First-principles data

A Ga atom (with a share of the trapped electrons; neighbours O at 1.84, 1.88 and 1.97 Å; nearest metal Zn at 2.52 Å; 1.47 Å from the defect) at an O vacancy (charge 0; the missing O was bonded to 1 Ga and 2 Zn; nearest metals Ga at 1.5 Å, Zn at 1.7 Å, Zn at 1.9 Å, Ga at 2.7 Å and Ga at 2.7 Å) in non-crystalline InGaZnO4 formed by cooling at 270 kelvin per picosecond was studied in r2SCAN (remark: not checked against measurements; a learned potential made the glass; includes a lasting rearrangement of the glass; with the core hole its sign may differ), where its initial-state chemical shift of the Ga 1s binding energy from its mean in the defect-free film equals 0.29 eV and its initial-state chemical shift of the Ga 1s XPS binding energy from the same atom's defect-free value equals 0.52 eV. Within optB88-vdW//r2SCAN+rVV10, the reaction O-[C8H11O2Si]* + Hf(NMe2)4 → O-Hf(NMe2)3* + [C8H11O2Si]NMe2 (Hf(NMe2)4 = tetrakis(dimethylamido)hafnium) at a full inhibitor layer of trimethoxy(phenyl)silane (bound by SiPh(OMe)3 + H* → SiC8H11O2* + CH4O; 2.1 per nm²) on amorphous SiO2 with 4.1 OH per nm² (1.45 nm² cell) (remark: not checked against measurements; one patch of a glass that a learned potential made; the slab has a lower form) is found to have a transition-state level, with the zero of energy at the separated reactants of 0.43 eV, an activation barrier from the adsorbed state of 1.57 eV, a ΔE_rxn (separated reactants → adsorbed products) of -0.33 eV and an E(separated products) − E(separated reactants) of -0.36 eV. the dissociation of SiOC(CH3)(CHC(CH3)(O))* into acac* and Si* on Ru(0001) (acac: acetylacetonate) was studied in harmonic transition-state theory on RPBE//rev-vdW-DF2, where its lg(k_fwd/s⁻¹) at 200 °C equals 7.6, its lg(k_fwd/s⁻¹) at 300 °C equals 8.6, its lg(k_fwd/s⁻¹) at 400 °C equals 9.2 and its log10 of the backward rate constant in site⁻¹ s⁻¹ at 300 °C and unit coverages equals 8.4. Within r2SCAN+rVV10, the reaction Hf-O + CH3OH → Hf-OCH3 + H-O of one molecule with one Hf-O bond in amorphous HfO2 network (in the product state for one representative 2.2 Å Hf–O bond, attacked Hf initially coordinated by 8 O, leaving O by 3 Hf at 103° and 144° to that bond) (remark: a learned potential made the glass; other bonds change too; the attacked bond doesn't fully break) is found to have a Hf–O distance (attacked atom to leaving atom) of 2.37 Å, a distance from the molecule-derived O to the attacked Hf site of 2.18 Å, an interatomic distance between the reacting molecule's O and the migrating H of 3.35 Å and an O(leaving)–H(transferred) distance of 0.98 Å. Within HSE06-D3(BJ)//r2SCAN+rVV10, the etch step (*Si)2(*SiCl)SiCl → the surface without it + SiCl2(g) (SiCl2 leaving, with its neighbour's Cl) on (2×1) Si(100) with Cl on every dimer atom, one each (surface area of 1.18 nm² per cell) (remark: not checked against measurements; for the first to leave a perfect terrace) is found to have a reaction energy with the products still adsorbed of 4.98 eV.